{"compound": "wolframite-type ScNbO4", "space_group": "P2/c", "system": "electrons", "method": "PBEsol on HSE06 bands", "remark": "Along at least one direction, the mobility isn't converged; The power factor isn't converged with the carriers' mesh of wavevectors", "μ_drift (300 K) [cm²/(V s)]": 18, "weighted mobility (T = 300 K) [cm²/(V s)]": 55, "diffusion constant at 300 K [cm²/s]": 0.47, "carrier momentum relaxation time τ_m at T = 300 K [fs]": 22, "300 K effective mass for conductivity calculations [m0]": 2.2, "DOS effective mass including valley degeneracy at 300 K [m0]": 2.1}
{"compound": "MgO2Zn", "space_group": "Pmc21", "system": "free carriers (electrons)", "method": "PBEsol on HSE06 bands", "μ_drift (300 K) [cm²/(V s)]": 180, "weighted mobility (T = 300 K) [cm²/(V s)]": 32, "diffusion constant at 300 K [cm²/s]": 4.7, "carrier momentum relaxation time τ_m at T = 300 K [fs]": 34, "percentage of resistivity due to acoustic-phonon scattering, rounded to the nearest 5 percent": 35, "modeled maximum power factor at 300 K [μW/(cm K²)]": 4.3}